First-principles data

## Cd2AsBr (R3m)
PBE+D3(BJ) results
ΔEf: -0.3 eV atom⁻¹